hybrid DFT (HSE06) predicts that Ir₄Te₉Zn₃ (R3) has a calculated E_gap of 0.6 eV.